Simulation summary

[r2SCAN] Mg at the Σ11 (113)[1-10] symmetric tilt grain boundary in bcc Mo, solute swapped for a Mo atom 1.1 Å from the plane of the boundary, one per 0.99 nm² of boundary area (remark: this method missed its lab check): segregation energy from a substitutional site in bulk Mo (negative if bound) = 0.02 eV